Computed values

[RPBE ΔSCF on r2SCAN+rVV10 geometries] Rh(111) (clean surface), surface Rh atom (bonded to 9 Rh, and to C of the adsorbate; 0.1 Å above the adsorbate-free surface's top heavy atom; one of 4 alike) beside the adsorbed product of the step CoCp(CO)2 → Co(C5H5)(CO)* + CO*, areal coverage of 1.01 per square nanometer (remark: its lab check passed, but had no case like this; the product may have lower forms): Rh 3d5/2 XPS peak position on a Fermi-referenced binding-energy scale calibrated with one measured line = 306.91 eV, Rh 3d5/2 CLS relative to the substrate component = -0.31 eV